DFT results

r2SCAN+rVV10 gives the reaction O-Co(C5H5)* + N2H4 → O-Co(NHNH2)* + CpH (co-reactant's ligand exchange; following O-H* + CoCp2 → O-Co(C5H5)* + CpH; the grafted Co is bonded to one O and one OH of the surface) on α-cristobalite SiO₂(101) terminated by 4.9 non-geminal single silanol groups per nm² (A = 1.63 nm² per surface cell) (remark: its electronic state is in doubt; other bonds change too; the reference surface isn't in its lowest form) a change in the reaction energy on including ZPE, for separated reactants going to separated products of 0.05 eV.

r2SCAN on HSE06 geometries predicts that a substitutional Lu impurity at the Hf site in ferroelectric orthorhombic HfO₂ (charge +1, spin 1, about C1 symmetry, nucleus: Hf with 7 O at 2.05 to 2.21 Å, 2.16 Å from the atom with the most spin) (remark: a lower, rearranged state exists; the electron may be partly the host's own; the isotropic part lacks core polarization) has a Hf-177 isotropic HFCC of -9.90 MHz and a ¹⁷⁷Hf anisotropic hyperfine parameter b (A∥ = a + 2b) of 0.31 MHz.

r2SCAN+rVV10 gives the reaction F* + H* → HF(g) (recombinative desorption) at two top atoms that face each other across a trough (Ge-F and Ge-H) on otherwise H-terminated Ge(110) (A = 1.36 nm² per surface cell) (remark: this method missed its lab check on barriers; no saddle was found) an Ea of 2.09 eV.

r2SCAN with semicore states gives an O atom (bonded to 2 In and 1 Zn at 1.86 to 2.10 Å) in amorphous In-Zn oxide (In:Zn = 2:1) (defect-free, quenched sample 6) (remark: such values missed their lab check; a learned potential made the glass) a C_Q(¹⁷O) of 4.56 MHz.